Calculated properties

compound  symmetry  system  functional  remark  Np↑ − Np↓ in the atom's PAW sphere [electrons]
HfZrO4  Pc, no. 7  aluminum incorporated on the hafnium sublattice adjacent to nitrogen incorporated on the oxygen sublattice, polar orthorhombic phase, Hf and Zr in alternate (001) planes, charge +3, spin 1/2, on the O site with 2 Hf and 1 Zr at a mean 2.11 Å, about C1 symmetry, nucleus: O with 1 N at 1.34 Å and 2 Zr at 2.22 to 2.32 Å, 1.34 Å from the atom with the most spin  DFT-HSE06  -  0.088
α-quartz SiO2  -  cadmium incorporated on the silicon sublattice, charge +2, spin 2, about C2 symmetry, nucleus: O with 2 Si at 1.59 to 1.63 Å, 2.49 Å from the atom with the most spin, mean of 2 alike  DFT-HSE06  a lower, rearranged state exists; the ground state is unsure  0.060
cubic Y2O3  Ia-3, no. 206  hydrogen at an interstitial site adjacent to an oxygen interstitial, charge 0, spin 1/2, about C1 symmetry, nucleus: O with 1 O at 2.23 Å and 4 Y at 2.25 to 2.47 Å, part of the defect and with the most spin  DFT-HSE06  this charge is never the stable one  0.513
wurtzite AlN  P63mc, no. 186  zinc incorporated on the aluminum sublattice, charge 0, spin 1/2, about C3v symmetry, nucleus: N with 3 Al at 1.90 Å and 1 Zn at 2.23 Å, with the most spin  DFT-HSE06  -  0.411
HfSiO4  I41/amd  P on Si's site next to Si on Hf's site, charge 0, spin 1/2, about C1 symmetry, nucleus: O with 1 Si at 1.59 Å and 1 Hf at 2.07 Å, 2.33 Å from the atom with the most spin  DFT-HSE06  -  0.020
α-quartz GeO2  P3121, no. 152  yttrium incorporated on the germanium sublattice, charge +2, spin 3/2, about C1 symmetry, nucleus: O with 1 Ge at 1.82 Å and 1 Y at 2.39 Å, 2.9 Å from the atom with the most spin  DFT-HSE06  a lower, rearranged state exists; a state with opposed spins is lower; the ground state is unsure  0.732
alpha-Al2O3  -  calcium incorporated on the aluminum sublattice adjacent to silicon incorporated on the aluminum sublattice, charge -1, spin 1/2, about C1 symmetry, nucleus: O with 1 Si at 1.75 Å and 3 Al at 1.87 to 2.15 Å, 1.75 Å from the atom with the most spin  DFT-HSE06  this charge is never the stable one  0.035
bixbyite In2O3  Ia-3, no. 206  chromium incorporated on the indium sublattice, charge +2, spin 1/2, on the In site with 6 O at a mean 2.19 Å, about C2 symmetry, nucleus: O with 1 Cr at 1.73 Å and 2 In at 2.38 to 2.49 Å, 1.73 Å from the atom with the most spin, mean of 2 alike  DFT-HSE06  -  -0.087
monoclinic HfO2  P21/c  Lu on Hf's site next to Sc on Hf's site, charge -1, spin 1/2, about C1 symmetry, nucleus: O with 1 Sc at 2.10 Å, 1 Hf at 2.20 Å and 1 Lu at 2.24 Å, with the most spin  DFT-HSE06  this charge is never the stable one  0.668
beta-Ga2O3  C2/m  Ge on Ga's site next to Mg on Ga's site, charge +1, spin 1/2, on the Ga site with 4 O at a mean 1.84 Å and the Ga site with 6 O at a mean 2.00 Å, about C1 symmetry, nucleus: O with 3 Ga at 1.91 to 2.04 Å, 2.34 Å from the atom with the most spin  DFT-HSE06  -  0.328
rutile TiO2  -  oxygen vacancy, charge 0, spin 1, about C1 symmetry, nucleus: O with 3 Ti at 1.75 to 2.03 Å, 7.2 Å from the atom with the most spin  DFT-HSE06  -  -0.009
wurtzite GaN  P63mc, no. 186  iron incorporated on the gallium sublattice adjacent to scandium incorporated on the gallium sublattice, charge +1, spin 2, about C1 symmetry, nucleus: N with 1 Fe at 1.94 Å and 3 Ga at 1.96 to 1.97 Å, 1.94 Å from the atom with the most spin, mean of 2 alike  DFT-HSE06  -  0.098